HISS predicts that the (100) surface of orthorhombic Cs$_3$AuGe$_4$ (Pmmn) (14.2 Å slab) (remark: doubtful: it includes the strain energy of another functional's geometry) has a surface formation energy of 0.3 J m⁻².